Calculated properties

We ran r²SCAN with spin–orbit coupling on FeCo2SnN (space group P4/mmm) and found that its m_L(Sn) with spins along the a direction is 0.002 μB.

When MgInCrS4 (space group Imma) is calculated with r²SCAN with spin–orbit coupling, the m_L(Cr) with spins along the a direction is -0.018 μB and the orbital magnetic moment of chromium with spins along c is -0.018 μB.

We ran r²SCAN with spin–orbit coupling on ordered MnGa0.5Al0.5 (space group P4/mmm) and found that its orbital magnetic moment of manganese with spins along c is 0.016 μB and its m_L(Mn) with spins along the a direction is 0.011 μB.

When Li4CrSnO6 (space group C2) is calculated with r²SCAN with spin–orbit coupling, the Cr orbital magnetic moment (spin quantization axis along [0.92 0 1]) is -0.035 μB.

When NiIr3 (space group I4/mmm) is calculated with r²SCAN with spin–orbit coupling, the orbital magnetic moment of nickel with spins along c is -0.005 μB and the m_L(Ni) with spins along the a direction is -0.011 μB.

When Mn3Ni (space group P63/mmc) is calculated with r²SCAN with spin–orbit coupling, the m_orb(Mn) for M ∥ b is 0.010 μB and the orbital magnetic moment of manganese with spins along c is 0.010 μB.

We ran r²SCAN with spin–orbit coupling on Na3MnAs2 (space group Ibam) and found that its orbital magnetic moment of manganese with spins along c is 0.021 μB, its orbital magnetic moment of arsenic with spins along c is 0.020 μB, its m_L(Mn) with spins along the a direction is 0.021 μB and its m_L(As) with spins along the a direction is 0.011 μB.

When CrRh2Ir (space group Ama2) is calculated with r²SCAN with spin–orbit coupling, the Cr orbital magnetic moment (spin quantization axis along [1 0.19 0]) is 0.035 μB, the Ir orbital magnetic moment (spin quantization axis along [1 0.19 0]) is 0.041 μB and the orbital magnetic moment of iridium with spins along c is 0.026 μB.

We ran r²SCAN with spin–orbit coupling on YCo4P2 (space group P42/mnm) and found that its orbital magnetic moment of yttrium with spins along c is -0.013 μB and its m_L(Y) with spins along the a direction is -0.009 μB.

We ran r²SCAN with spin–orbit coupling on LaMnNi3Al (space group P-6m2) and found that its m_L(Al) with spins along the a direction is 0.002 μB.

We ran r²SCAN with spin–orbit coupling on paraelectric hexagonal YMnO3 and found that its orbital magnetic moment of manganese with spins along c is 0.004 μB and its m_L(Mn) with spins along the a direction is -0.016 μB.

We ran r²SCAN with spin–orbit coupling on Ba2MnV2O8(OH) (space group P21/m) and found that its Mn orbital magnetic moment (spin quantization axis along [1 0 0.24]) is -0.016 μB and its m_orb(Mn) for M ∥ b is -0.011 μB.

When FeNiRh4Ga2 (space group P4/mmm) is calculated with r²SCAN with spin–orbit coupling, the orbital magnetic moment of iron with spins along c is 0.057 μB, the orbital magnetic moment of rhodium with spins along c is 0.029 μB, the m_L(Fe) with spins along the a direction is 0.056 μB and the m_L(Rh) with spins along the a direction is 0.028 μB.

When MnRhCuGa (space group F-43m) is calculated with r²SCAN with spin–orbit coupling, the orbital magnetic moment of manganese with spins along [1 −1 1] is 0.016 μB, the orbital magnetic moment of rhodium with spins along [1 −1 1] is 0.002 μB, the orbital magnetic moment of gallium with spins along [1 −1 1] is 0.001 μB, the orbital magnetic moment of manganese with spins along [110] is 0.019 μB, the orbital magnetic moment of rhodium with spins along [110] is 0.010 μB and the orbital magnetic moment of gallium with spins along [110] is -0.002 μB.

When MnRhSe4 (space group P2/m) is calculated with r²SCAN with spin–orbit coupling, the Mn orbital magnetic moment (spin quantization axis along [1 0 0.07]) is 0.025 μB and the m_orb(Mn) for M ∥ b is 0.024 μB.

When Mn3Rh4Sb (space group I4/mmm) is calculated with r²SCAN with spin–orbit coupling, the orbital magnetic moment of rhodium with spins along c is 0.017 μB and the m_L(Rh) with spins along the a direction is 0.015 μB.

We ran r²SCAN with spin–orbit coupling on HfCr2CP (space group Cmcm) and found that its Hf orbital magnetic moment (spin quantization axis along [0 1 0.19]) is -0.004 μB, its Cr orbital magnetic moment (spin quantization axis along [0 1 0.19]) is 0.004 μB, its Hf orbital magnetic moment (spin quantization axis along [0 −0.08 1]) is -0.002 μB and its Cr orbital magnetic moment (spin quantization axis along [0 −0.08 1]) is 0.001 μB.

We ran r²SCAN with spin–orbit coupling on Sc2Co3Ni (space group P63/mmc) and found that its orbital magnetic moment of scandium with spins along c is -0.007 μB and its m_L(Sc) with spins along the a direction is -0.013 μB.

We ran r²SCAN with spin–orbit coupling on grattarolaite (Fe3O3(PO4)) and found that its orbital magnetic moment of iron with spins along c is 0.015 μB and its m_L(Fe) with spins along the a direction is 0.015 μB.

We ran r²SCAN with spin–orbit coupling on LaZr2Co9 (space group R-3m) and found that its orbital magnetic moment of lanthanum with spins along c is -0.023 μB, its orbital magnetic moment of zirconium with spins along c is -0.027 μB, its m_L(La) with spins along the a direction is -0.019 μB and its m_L(Zr) with spins along the a direction is -0.027 μB.

We ran r²SCAN with spin–orbit coupling on MoMnB3 (space group Cmcm) and found that its orbital magnetic moment of manganese with spins along c is 0.012 μB and its m_L(Mn) with spins along the a direction is 0.018 μB.

We ran r²SCAN with spin–orbit coupling on FeCo2Al4 (space group I4/mmm) and found that its orbital magnetic moment of iron with spins along c is 0.032 μB, its orbital magnetic moment of cobalt with spins along c is 0.035 μB, its m_L(Fe) with spins along the a direction is 0.040 μB and its m_L(Co) with spins along the a direction is 0.035 μB.

We ran r²SCAN with spin–orbit coupling on Ni4PtCu (space group Cmmm) and found that its orbital magnetic moment of copper with spins along c is -0.001 μB and its m_L(Cu) with spins along the a direction is -0.002 μB.

When CaLaFeO4 (space group C2221) is calculated with r²SCAN with spin–orbit coupling, the m_orb(Fe) for M ∥ b is 0.017 μB and the orbital magnetic moment of iron with spins along c is 0.017 μB.

When Ni2Pt8Au (space group C2/m) is calculated with r²SCAN with spin–orbit coupling, the m_orb(Ni) for M ∥ b is 0.003 μB, the m_orb(Au) for M ∥ b is 0.003 μB, the Ni orbital magnetic moment (spin quantization axis along [0.01 0 1]) is 0.014 μB and the Au orbital magnetic moment (spin quantization axis along [0.01 0 1]) is 0.006 μB.

We ran r²SCAN with spin–orbit coupling on GdVO4 (space group P4/nbm) and found that its orbital magnetic moment of gadolinium with spins along c is 0.013 μB and its m_orb(Gd) for M ∥ b is 0.014 μB.

We ran r²SCAN with spin–orbit coupling on CsBiMnSe3 (space group Cmcm) and found that its Mn orbital magnetic moment (spin quantization axis along [0.10 1 0]) is 0.019 μB and its Mn orbital magnetic moment (spin quantization axis along [1 −0.01 0]) is 0.017 μB.

We ran r²SCAN with spin–orbit coupling on AgCuFeO4 (space group C2/m) and found that its Fe orbital magnetic moment (spin quantization axis along [0.93 0 1]) is 0.004 μB and its m_orb(Fe) for M ∥ b is 0.021 μB.

When Y2MnIr3 (space group P63/mmc) is calculated with r²SCAN with spin–orbit coupling, the orbital magnetic moment of yttrium with spins along c is -0.005 μB, the orbital magnetic moment of manganese with spins along c is 0.018 μB, the orbital magnetic moment of iridium with spins along c is -0.010 μB, the orbital magnetic moment of yttrium with spins along [120] is -0.007 μB and the orbital magnetic moment of iridium with spins along [120] is -0.009 μB.

We ran r²SCAN with spin–orbit coupling on CrWMoO6 (space group P-31c) and found that its orbital magnetic moment of tungsten with spins along [1 −1 0] is -0.032 μB.

When Cr2Ni9Sb (space group P4/mmm) is calculated with r²SCAN with spin–orbit coupling, the orbital magnetic moment of chromium with spins along c is 0.009 μB and the m_L(Cr) with spins along the a direction is 0.006 μB.

We ran r²SCAN with spin–orbit coupling on Zr2VFe3 (space group P63/mmc) and found that its orbital magnetic moment of zirconium with spins along c is -0.007 μB, its orbital magnetic moment of vanadium with spins along c is -0.038 μB, its orbital magnetic moment of iron with spins along c is 0.046 μB, its m_L(Zr) with spins along the a direction is -0.012 μB and its m_L(Fe) with spins along the a direction is 0.045 μB.